| crystal | case | method | remark | result |
|---|---|---|---|---|
| α-cristobalite SiO2(101) with 4.9 OCH3 per nm² | reaction OMe* + BuSH → SBu* + MeOH (BuSH = butanethiol), 1.63 nm² cell | optB88-vdW//r2SCAN+rVV10 | not checked against measurements | reaction energy to the adsorbed products, relative to the separated reactants -0.18 eV; ΔE$_{rxn}$ (separated reactants → separated products) 0.29 eV; energy required to desorb the gaseous product 0.47 eV |
| *AlBr$_2$ → *AlBr + *Br on Al$_3$Ti(110) (Al-terminated) | - | optB88-vdW//rev-vdW-DF2 | this method puts whole depositions too far uphill | reaction energy E$_{rxn}$, non-interacting separate adsorbates 0.32 eV |
| a-Al$_2$O$_3$ with an OH site density of 7.2 sites/nm² | reaction [C8H17S]* + Mo(CO)6 → [C8H17S]Mo(CO)5* + CO at a full inhibitor layer of 1-octanethiol (bound by OctSH + OH* → C8H17S* + H2O; 4.5 per nm²), A = 1.11 nm² per cell | optB88-vdW//r2SCAN+rVV10 | not checked against measurements; one patch of a glass that a learned potential made; the separated products may be too high; the slab has a lower form | ΔE$_{rxn}$ (separated reactants → separated products) 1.68 eV |
| Ru(0001) with 1 ML of H in fcc hollow sites | reaction aniline → NHPh* + H* (by N-H scission), A = 1.01 nm² per cell | r2SCAN+rVV10 | not checked against measurements | reaction energy to the adsorbed products, relative to the separated reactants 1.00 eV |
| amorphous SiCN:H dielectric whose H atomic fraction is 39% (represented by Si$_{36}$N$_{22}$C$_{28}$H$_{54}$) | reaction Si-N + HBr → Si-Br + H-N of one molecule with one Si-N bond, mean of representative bonds, n = 3 | r2SCAN+rVV10 | this method missed its lab check on reaction energies; the glass is a bond-switching model; many such bonds gave no path | ΔE$_{rxn}$ (vs. free molecule + empty glass, negative = favourable) -0.31 eV |
| surface reaction MoO(CH$_2$CHCH$_2$)_ads → MoO_ads + CH$_2$CHCH$_2$_ads on Mo(110) with an O precoverage of 10.7 × 10¹⁴ atoms/cm² | in-plane cell area 1.12 nm² | optB88-vdW//rev-vdW-DF2 | this method puts whole depositions too far uphill; the layer rearranges into a higher form than its reference, and a lower one may exist; an adsorbed state may be short-lived; the layer has a lower arrangement that the search missed | reaction energy E$_{rxn}$, non-interacting separate adsorbates 0.52 eV |
| Cu(111) (clean surface) | reaction Zr(NMe2)4 → C8H23N4Zr* + H* (by C-H scission; Zr(NMe2)4 = tetrakis(dimethylamido)zirconium) at a full inhibitor layer of acetic acid (bound by AcOH → C2H3O2* + ½ H2; 6.7 per nm²), less one molecule per cell,, A = 1.48 nm² per cell | rev-vdW-DF2//r2SCAN+rVV10 | not checked against measurements; the inhibitors move aside, over an unknown barrier | reaction energy to the adsorbed products, relative to the separated reactants -0.88 eV |
| hydroxylated m-ZrO$_2$($\bar{1}$11) surface (4.5 bridging OH/nm²) | reaction O-H* + Ru(tmm)(CO)3 → O-Ru(CO)3(tmm·H)* (Ru(tmm)(CO)3 = tricarbonyl(trimethylenemethane)ruthenium) at a full inhibitor layer of aniline (bound by aniline + OH* → C6H6N* + H2O; 2.3 per nm²), A = 1.33 nm² per cell | rev-vdW-DF2//r2SCAN+rVV10 | not checked against measurements | reaction energy to the adsorbed products, relative to the separated reactants 0.37 eV |
| the reaction CH3CHCHC* → CH2CHCHC* + H* on Al/Ni-terminated NiAl(110) | - | r2SCAN+rVV10//rev-vdW-DF2 | not checked against measurements | reaction energy E$_{rxn}$, non-interacting separate adsorbates 0.39 eV |
| the reaction CH3N(CH)CH3* → CH3N(C)CH3* + H* on Co(0001) | - | r2SCAN+rVV10//rev-vdW-DF2 | not checked against measurements | reaction energy E$_{rxn}$, non-interacting separate adsorbates -0.56 eV |
| hydrogen-passivated germanium (110) surface | reaction BH3(g) + H* → BH2* + H2(g) (exchange with a surface group; the two bonds swap partners) at a surface Ge atom, A = 1.36 nm² per surface cell | HSE06-D3(BJ)//r2SCAN+rVV10 | not checked against measurements | ΔE$_{rxn}$ from the separated reactants to the separated products -0.06 eV |
| reaction Ti(N(CH3)2)2(NH)Cl* → Ti(N(CH3)2)2(NH)* + Cl* on N/Ti-terminated TiN(100) | - | RPBE//rev-vdW-DF2 | this method puts whole depositions too far uphill | reaction energy E$_{rxn}$, non-interacting separate adsorbates 0.43 eV |
| clean Si(001) 2×1 | reaction SiH3CH3(g) → SiH2CH3* + H* (dissociative adsorption; SiH2CH3 goes to the Ge atom and H to the Si atom) at neighbouring atoms of two dimers in one row (bare Si and bare Ge), A = 2.36 nm² per surface cell | r2SCAN+rVV10 | not checked against measurements; a state with two lone dangling bonds may have a lower, spin-polarized form | E(product) − E(separated reactants) -1.94 eV |
| surface step CCHCH$_2$CCCH$_2$CHC* + O* → CCHCH$_2$CCCHCHC* + OH* on the (211) face of iridium | - | optB88-vdW//rev-vdW-DF2 | not checked against measurements | reaction energy E$_{rxn}$, non-interacting separate adsorbates -0.36 eV |
| reaction Co(CH3NC(CH3)NCH2)(Me-amd)* → Co(Me-amd)* + CH3NC(CH3)NCH2* on Al/Co-terminated CoAl(110) | Me-amd: N,N'-dimethylacetamidinate | optB88-vdW//rev-vdW-DF2 | this method puts whole depositions too far uphill | reaction energy E$_{rxn}$, non-interacting separate adsorbates -0.27 eV |
| amorphous Hf2Si2O5N2 | reaction Hf-N + H2O → Hf-OH + H-N of one molecule with one Hf-N bond, at one 2.08 Å bond picked for a low transition state and for a low product, with the attacked Hf bonded to 3 N and 2 O, and the leaving N to 1 Si and 2 Hf at angles of 97° and 117° to the bond | r2SCAN+rVV10 | this method missed its lab check on reaction energies; a learned potential made the glass; other bonds change too; the search is unsure in glasses with a metal; the attacked bond doesn't fully break | ΔE$_{rxn}$ (vs. free molecule + empty glass, negative = favourable) -1.78 eV |
| the reaction CH3C(CH3)N* → CH3C(CH2)N* + H* on Ni/Si-terminated NiSi(111) | - | optB88-vdW//rev-vdW-DF2 | not checked against measurements | reaction energy E$_{rxn}$, non-interacting separate adsorbates -0.46 eV |
| W(110) (clean surface) | reaction Mo(MeCp)(CO)2(NO) → O* + C8H7MoNO2* (Mo(MeCp)(CO)2(NO) = dicarbonyl(methylcyclopentadienyl)(nitrosyl)molybdenum) at a full inhibitor layer of butanethiol (bound by BuSH → C4H9* + S* + ½ H2; 2.7 per nm²), less one molecule per cell,, A = 1.48 nm² per cell | r2SCAN+rVV10 | not checked against measurements; other bonds change too | reaction energy to the adsorbed products, relative to the separated reactants -9.15 eV |
| splitting of CCHCCHCO* into co-products CHCCHC* and CO* on the (111) face of nickel | - | optB88-vdW//rev-vdW-DF2 | not checked against measurements | reaction energy E$_{rxn}$, non-interacting separate adsorbates -0.69 eV |
| dissociation step *CCO → *CO + *C on the (111) facet of Rh | - | optB88-vdW//rev-vdW-DF2 | not checked against measurements | reaction energy E$_{rxn}$, non-interacting separate adsorbates -0.66 eV |
| adsorbate-free Si(001)-2×1 with SB steps in the rebonded configuration | reaction Si2H6(g) → Si2H5* + H* (dissociative adsorption) at two neighbouring rebonded atoms at a step's foot (bare Si and bare Si), A = 4.73 nm² per surface cell | rev-vdW-DF2//r2SCAN+rVV10 | not checked against measurements; a structure isn't fully relaxed; its electronic state is in doubt; the steps were kept buckled, though a level form with spins is lower in some methods | E(product) − E(separated reactants) -2.27 eV |
| reaction of adsorbed Al(CH$_3$)$_2$ with adsorbed TiBr$_4$ to give adsorbed Al(CH$_3$)$_2$Br and adsorbed TiBr$_3$ on Al-terminated γ-TiAl(110) | - | optB88-vdW//rev-vdW-DF2 | this method puts whole depositions too far uphill | reaction energy E$_{rxn}$, non-interacting separate adsorbates -0.03 eV |
| model ruthenium native oxide, disordered RuO$_2$ on Ru(0001), OH density 3.8 per nm² | reaction Hf(NMe2)4 → C8H23HfN4* + H* (by C-H scission; Hf(NMe2)4 = tetrakis(dimethylamido)hafnium), A = 1.57 nm² per cell | RPBE//r2SCAN+rVV10 | not checked against measurements; its electronic state is in doubt; one patch of a glass that a learned potential made; other bonds change too | ΔE$_{rxn}$ (separated reactants → adsorbed products, surface annealed) 0.45 eV |
| a-HfO$_2$ with an OH site density of 6.7 sites/nm² | reaction Hf(NMe2)4 → HfC8H24N4(H)* (in which the surface's O-H bond parts, with what it took from the surface in brackets; Hf(NMe2)4 = tetrakis(dimethylamido)hafnium) at a full inhibitor layer of pyrrole (bound by pyrrole + OH* → C4H4N* + H2O; 3.3 per nm²), A = 1.19 nm² per cell | r2SCAN+rVV10 | not checked against measurements; one patch of a glass that a learned potential made | reaction energy to the adsorbed products, relative to the separated reactants -1.78 eV |
| BO* → B* + O* on Al-terminated θ-CuAl$_2$(001) | - | rev-vdW-DF2 | not checked against measurements | reaction energy E$_{rxn}$, non-interacting separate adsorbates -0.71 eV |
| amorphous Si2N2O with 1.7 NH2, 3.4 OH and 3.4 NH per nm² | reaction NH2* + H2O2 → OOH* + NH3 (surface group's replacement), 1.18 nm² cell | HSE06-D3(BJ)//r2SCAN+rVV10 | not checked against measurements; its edge-sharing tetrahedra may be unusually reactive; one patch of a glass that a learned potential made | ΔE$_{rxn}$ from the separated reactants to the separated products -0.38 eV; ΔE$_{rxn}$ from the separated reactants to the adsorbed products, prior to desorption -0.80 eV; energy of desorption of the gaseous product 0.42 eV |
| surface reaction CH$_3$* → CH$_2$* + H* on the Ni-terminated δ-Ni$_2$Si(100) surface (axes b < a < c) | - | rev-vdW-DF2 | not checked against measurements | reaction energy E$_{rxn}$, non-interacting separate adsorbates 0.46 eV |
| CH$_3$C(CH$_2$)C(CH$_2$)CH$_2$ transfer from adsorbed Ru(CH$_3$C(CH$_2$)C(CH$_2$)CH$_2$)(CO)$_3$ to the Al-terminated RuAl(100) surface to leave adsorbed Ru(CO)$_3$ | - | r2SCAN+rVV10//rev-vdW-DF2 | this method puts whole depositions too far uphill | reaction energy E$_{rxn}$, non-interacting separate adsorbates -1.25 eV |
| reaction W((CH3)3CN)2(N(CH3)2)2* → W((CH3)3CN)(N(CH3)2)2* + (CH3)3CN* on Si-terminated tetragonal WSi2(112) | - | RPBE//rev-vdW-DF2 | this method puts whole depositions too far uphill | reaction energy E$_{rxn}$, non-interacting separate adsorbates -1.07 eV |
| amorphous Si3N4 with 4.3 NH2 and 4.3 NH per nm² | reaction N-H* + HfCl4 → N-HfCl3* + HCl at a full inhibitor layer of 1,2-ethanedithiol (bound by ethanedithiol + NH2* → C2H5S2* + NH3; 3.4 per nm²), 1.16 nm² cell | r2SCAN+rVV10 | not checked against measurements; its edge-sharing tetrahedra may be unusually reactive; one patch of a glass that a learned potential made; the reference layer relaxed to a lower form; the slab has a lower form | ΔE$_{rxn}$ (separated reactants → separated products) 0.33 eV |
| reaction Co(EtCp)* + H* → Co* + EtCpH* on Si-terminated CoSi2(111) | EtCpH: 1-ethylcyclopentadiene | RPBE//rev-vdW-DF2 | this method puts whole depositions too far uphill | reaction energy E$_{rxn}$, non-interacting separate adsorbates 1.26 eV |
| the reaction CH2C* → CHC* + H* on N-terminated ε-TaN(10-11) | - | rev-vdW-DF2 | not checked against measurements | reaction energy E$_{rxn}$, non-interacting separate adsorbates -0.48 eV |